{"compound": "β-Si₃N₄(0001) with 6.0 OH/nm² and 6.0 NH/nm²", "system": "band of the N-H stretch of hydrogen-bonded NH bonded to two Si (one mode per cell) at the reacting site after the step O-H* + Hf(NMe2)4 → O-Hf(NMe2)3* + HNMe2, A_cell = 1.5 nm²", "method": "rev-vdW-DF2", "remark": "not checked against measurements; the product may have lower forms", "infrared intensity (per cell, field normal to the surface) [km/mol]": 36}
{"compound": "the second transition state in the aqueous cleavage of the Si-O bond of Si(OSiH3)(OH)2-OSiH3 (a cluster model of SiO2) by F⁻", "system": "2 further explicit waters, etchant at 1 mol/L, associative path; at this point: Si-O breaks", "method": "B3LYP-D4/C-PCM", "Si-O distance (bond to the leaving group) [Å]": 2.406, "magnitude of the imaginary frequency [cm-1]": 130}
{"compound": "Mg/Ta co-substituted Hf₀.₅Zr₀.₅O₂ (monoclinic, P21/c) with cation fractions of 3.12% and 6.25%, respectively", "system": "no applied stress, one SQS realization with cell contents Zr₁₅Hf₁₄Ta₂MgO₆₄", "method": "LDA", "remark": "not checked against measurements", "mean optical permittivity": 5.17}
{"compound": "Os₂Al₃", "space_group": "I4/mmm", "system": "unsupported 1.76-nm-thick nanosheet with (110) faces, made, 8-atomic-layer film with current flowing along [11̄0] at 300 K", "method": "RPBE on rescaled r2SCAN geometries", "remark": "not checked against measurements", "ballistic conductance per width [G₀/nm]": 12.1, "ballistic conductance per cross-sectional area [×10¹⁵ S/m²]": 0.525, "ratio to the bulk's ballistic conductance per area": 0.942, "ratio to the bulk's conductivity (at the same constant relaxation time)": 0.515}
{"compound": "bare (111) facet of bixbyite-structured Y₂O₃", "system": "reaction Y(tfac)3* + 3 H* (on O) → Y vacancy holding 3 H + Y(tfac)3(g) (tfac = trifluoroacetylacetonate) at a top Y atom (originally bonded to 5 O), A = 1.94 nm² per surface cell", "method": "RPBE//r2SCAN+rVV10", "remark": "not checked against measurements; a state may be metastable", "desorption energy of the etch product [eV]": 0.61}
{"compound": "Co(CH₂CHCH₂)(CO)₃ + HI → CoI(CO)₃ + CH₃CHCH₂ (gas-phase protonolysis)", "method": "transition-state theory with Eckart tunneling on PBE0-D3(BJ)//ωB97X-D3(BJ)", "remark": "the same calculation in ωB97M-V missed its lab check on rates; needs a change of spin, so may be far slower; a path in another spin may be far faster", "log10 of the rate constant in cm³ molecule⁻¹ s⁻¹ (100 °C, singlet path, high-pressure limit)": -22.2, "log10 of the rate constant in cm³ molecule⁻¹ s⁻¹ (200 °C, singlet path, high-pressure limit)": -20.3, "log10 of the rate constant in cm³ molecule⁻¹ s⁻¹ (300 °C, singlet path, high-pressure limit)": -19.1, "log10 of the rate constant in cm³ molecule⁻¹ s⁻¹ (400 °C, singlet path, high-pressure limit)": -18.2}
{"compound": "gaseous Si(NMe2)", "system": "name: (dimethylamido)silicon", "method": "binary-encounter-Bethe (BEB) theory on Hartree-Fock orbitals with an ωB97M-V threshold", "remark": "this method missed its lab check", "peak total electron-impact ionization cross section [Å²]": 11.6}
{"compound": "a-Al₂O₃-coated a-InGaZn₄O₇", "system": "O atom (bonded to 1 Al at 1.71 Å and 2 Zn at 1.90 to 1.93 Å; 4.3 Å from the defect's centre; 0.1 Å into the amorphous Al2O3 from the interface) at an O vacancy with 2 N in place of 2 O beside it (charge 0; 1.3 Å into the amorphous Al2O3 from the interface) in a stack", "method": "HSE06 ΔSCF", "remark": "atoms' shifts narrowly missed their lab check; one small model of the interface; includes a wider rearrangement of the stack; atoms move off their sites", "core-level O 1s binding-energy shift (relative to the mean line inside the amorphous Al2O3 without the defect) [eV]": -1.05}
{"compound": "H-capped Si₀.₅Ge₀.₅(100)-(2×1) surface (one H per dimer atom) in which 4.9 H per nm² have been exchanged for F", "system": "recoil ejection of F from the surface, fluorine at the very top of the slab, attached through 1 F–Si bond, recoiling perpendicularly outward, 0 K, 1.22 nm² cell", "method": "PBEsol on r2SCAN geometries", "remark": "not checked against measurements", "frozen-atom removal energy (to take neutral F far away with every atom frozen) [eV]": 7.00}
{"compound": "hydroxylated monoclinic ZrO2(-111), with 4.5 bridging OH per nm²", "system": "Cl atom (bonded to Cl, and to Zr of the surface; accepting an H bond from O) of intact adsorbed Cl2, coverage 0.75 per nm²", "method": "HSE06 ΔSCF on r2SCAN+rVV10 geometries", "remark": "not checked against measurements; at best metastable, as a reacted form is lower; a bond of the surface opens; less sure, as electrons probably drifted into a level that the hole pulls down", "core-level Cl 2p3/2 binding-energy shift (relative to Cl bonded to Cl in gaseous Cl2) [eV]": -4.54}
{"compound": "adsorbed Cl atom on the Si-terminated (011) surface of PtSi (cell axes b < a < c) carrying 10.1 preadsorbed Pt per nm²", "system": "lateral cell area: 1.58 nm²", "method": "r2SCAN+rVV10//rev-vdW-DF2", "remark": "the same calculation in rev-vdW-DF2 missed its lab check on clean surfaces; the surface itself rearranges; an adsorbed state may be short-lived", "adsorption energy (negative if bound) [eV]": -3.55, "change in adsorption energy from the clean surface (positive if weaker) [eV]": 0.46}
{"compound": "the reaction RhCp(CO)2* + O* → Rh(CO)2* + cyclo[CH(O)CHCHCHCH]* on Rh(100)", "method": "harmonic transition-state theory on optB88-vdW//rev-vdW-DF2", "remark": "the same calculation in rev-vdW-DF2 missed its lab check on barriers; the path's real top is probably higher; only an estimate, as no saddle converged", "log10 of the backward rate constant in s⁻¹ (300 °C, per site at unit coverages)": 2.8}
{"compound": "baddeleyite-type hafnium oxide", "system": "Wᵢ defect, overall spin moment 1 μB when the defect charge is +5, 0 μB when it is +4", "method": "DD-r2SCAN", "remark": "the spin is unsure; an unsure charge correction; the host also self-traps holes; such values missed their lab check", "emission width at 0 K (hole capture at charge +4) [eV]": 0.49}
{"compound": "solid Mo(C5H8N2)(CO)5 (C5H8N2 has SMILES Cn1[c-][n+](C)cc1)", "system": "molecular crystal, space group Cc, 4 formula units per primitive cell, hypothetical packing copied from the Cr analogue", "method": "PBE0-D4//rev-vdW-DF2", "remark": "the same calculation in rev-vdW-DF2 missed its lab check on differences between like compounds", "static sublimation energy (no vibrations) [kJ/mol]": 104.0, "sublimation enthalpy at 298 K [kJ/mol]": 98.6, "D4 dispersion part of the static sublimation energy [kJ/mol]": 103.0}
{"compound": "bixbyite In₂O₃(111) ALD starting surface with 3.4 bridging hydroxyls (OH) per nm²", "system": "reaction O-H* + MgCp2 → O-Mg(C5H5)* + CpH (first ligand exchange), lateral cell area of 1.78 nm²", "method": "r2SCAN+rVV10", "length of the new Mg-O bond in the product [Å]": 1.94}
{"compound": "silicon-I", "system": "Clᵢ-As_Si complex, net magnetization 1 μB (q = +1), 0 μB (q = 0), metastable geometry for q = 0", "method": "DD-r2SCAN", "remark": "one charge is never the lowest (negative U)", "transition level above valence band (+1/0) [eV]": 0.80, "transition level below conduction band (+1/0) [eV]": 0.35}